Simulation summary

Zr<sub>3</sub>TlC<sub>2</sub> (space group P6<sub>3</sub>/mmc, #194) by r2SCAN -> bulk modulus 146 GPa
Sc<sub>3</sub>Se (021) (space group Cmcm, #63) by r2SCAN -> surface energy 1.09 J/m²
ScMn<sub>6</sub>Si<sub>6</sub> (10-10) (space group P6/mmm, #191) by RPBE -> adsorption energy of H by RPBE -0.43 eV, adsorption energy of N by RPBE -1.47 eV, adsorption energy of H less that of N by RPBE 1.046 eV
ε-TaN (space group P-62m, #189), neutral vacancy on the N sublattice, at the N-rich extreme by r2SCAN -> formation energy 3.81 eV